Crystal  Symmetry  System  Theory  Remark  Result
La3RuSn  -  slab model of the (010) surface, about 7 Å thick (on the ordered crystal's own axes)  GGA-PBEsol  -  work function Φ 2.32 eV
Zn8S5Te3  P3m1  -  B3LYP  -  calculated widest gap in the density of states around EF 1.445 eV; calculated E_gap (HOMO-LUMO) 1.445 eV
TaWIr6  P-6m2  neutral H interstitial, 24-atom cell  r²SCAN  -  electronic DOS in a window of about ±0.4 eV centered on the Fermi energy 0.433 states/eV per atom
TiRhPtPd  P-1  -  r²SCAN  -  V/N 14.5 Å3/atom
CuHgSI  Pna2_1  Cu_{S}^0, 32-atom cell, from the pure elements  HSE  doubtful: it includes the strain energy of another functional's geometry  E_form 2.03 eV
InBiO4  P2/c  Ga_{In}, 1 in 4  M06-2X  -  calculated E_gap (HOMO-LUMO) 4.274 eV
Ba2TiSe4  P2_1/m  Va_{Ba}^0 (11-fold site), 28-atom cell  r²SCAN+D3(BJ)-ATM  -  net magnetic moment of the simulation cell (spin only) 1.999 Bohr magnetons; largest single-site spin moment (m_max) 0.250 Bohr magnetons
TiTa2Mo3  P4/mmm  (110)-oriented surface, 9.0 Å film  r²SCAN  -  electronic DOS in a window of about ±0.2 eV centered on the Fermi energy 0.985 states/eV per atom
Ca2HfO4  Pbam  (100)-oriented surface, 11.4 Å film  HSE  -  mean nearest-neighbor separation 2.131 angstrom; z_max − z_min of the slab's atomic positions 10.76 angstrom; minimum distance between any two atoms 1.950 angstrom
BeZnTe2  Cm  -  GGA-PBEsol  -  V/N 25.0 Å3/atom
Pt4ZnCd2Al  Fmm2  -  GGA-PBEsol  -  electronic DOS in a window of about ±0.4 eV centered on the Fermi energy 0.244 states/eV per atom; ΔE_mix vs. I4/mmm Pt4Zn3Al and I4/mmm Pt4Cd3Al 45.70 meV/atom
LiCuIn2Se4  I-42m  neutral In vacancy, 32-atom cell, from the pure elements  HSE  doubtful: it includes the strain energy of another functional's geometry  E_form 4.76 eV
TiCu4  Pnma  (001)-oriented surface, 12.8 Å film  r²SCAN  -  mean nearest-neighbor separation 2.504 angstrom; z_max − z_min of the slab's atomic positions 11.47 angstrom; minimum distance between any two atoms 2.446 angstrom
Ir2NiO6  P4_2/mnm  (100)-oriented surface, 4.4 Å film  GGA-PBEsol  doubtful  work function Φ 6.30 eV
InGa2P3  Pm  Se_{P} (site 6 of 6), 1 in 12  HSE  -  calculated widest gap in the density of states around EF 1.638 eV; calculated E_gap (HOMO-LUMO) 0.000 eV
CsCO3  R-3c  (11-20) surface, 5.9 Å film  GGA-PBEsol  -  calculated VBM–CBM gap 0.00 eV
YNiSn  P-62m  (10-10) surface, 18.7 Å film  HSE  -  work function Φ 3.22 eV
Sc2Ni6Si  C2/m  -  SevenNet-l3i5 (machine-learned potential)  -  heat of formation -0.56 eV atom⁻¹
CsPbI2Cl  Pmn2_1  -  GGA-PBEsol  doubtful  hole conductivity effective mass (directional harmonic mean) 1.150 m₀
La2FeAlO6  I4/m  Va_{La}^0, 40-atom cell  r²SCAN  not the ground state  calculated E_gap (HOMO-LUMO) 0.000 eV
CaRhIrSn2  P4/nmm  -  GGA-PBEsol  without LO-TO splitting  highest Γ-point phonon frequency 225 cm-1
Hf5In3  P6_3/mcm  Ta_{Hf} (8-fold site), 1 in 20  r²SCAN+SOC  -  electronic DOS in a window of about ±0.4 eV centered on the Fermi energy 0.736 states/eV per atom
Zr2Sn  I4/mcm  (101) surface, 8.7 Å film  v2-sregTM  -  work function Φ 3.67 eV
TaOsSb  F-43m  -  DFT-LDA  -  average ε∞ 19.81; orientationally averaged refractive index in the long-wavelength limit 4.450; optical anisotropy Δn (ne − no) 0.000
tungsten dioxide  Fm-3m  (110)-oriented surface, 8.6 Å film  r²SCAN  -  electronic DOS in a window of about ±0.2 eV centered on the Fermi energy 0.910 states/eV per atom
Nb3Mo3CoCu  R3  Li_{Cu}, 1 in 4  GGA-PBEsol  -  electronic DOS in a window of about ±0.4 eV centered on the Fermi energy 1.092 states/eV per atom; spin polarization near EF 3.81 %; net magnetic moment of the simulation cell (spin only) 4.48 Bohr magnetons; largest single-site spin moment (m_max) 0.756 Bohr magnetons
Ba3FeN3  P6_3/m  S_{N}, 1 in 12  GGA-PBEsol  -  electronic DOS in a window of about ±0.4 eV centered on the Fermi energy 0.421 states/eV per atom; spin polarization near EF 2.47 %; net magnetic moment of the simulation cell (spin only) 1.198 Bohr magnetons; largest single-site spin moment (m_max) 1.341 Bohr magnetons
CsSrCl3  P4/mbm  (100) surface, 3.9 Å film  r²SCAN+D3(BJ)  -  calculated minimum direct band gap 4.984 eV
In3GaAl3As7  Imm2  Va_{As}^0 (site 6 of 7), 28-atom cell  GGA-PBEsol  -  calculated E_gap (HOMO-LUMO) 0.000 eV; calculated widest gap in the density of states around EF 0.200 eV
Hf2Te3Se  Pm  -  MACE-MPA-0 (machine-learned potential)  doubtful: it includes the strain energy of another functional's geometry  ΔE_mix vs. R-3m HfSe2 and R-3m HfTe2 -0.392 meV/atom
InAl3P4  Cm  (010)-oriented surface, 7.9 Å film  mBEEF  -  CBM depth below vacuum 3.75 eV
double perovskite Sr2AlTaO6  Fm-3m  Lu substituting for Ta, 1 in 4  r²SCAN  -  net magnetic moment of the simulation cell (spin only) 2 Bohr magnetons; largest single-site spin moment (m_max) 0.162 Bohr magnetons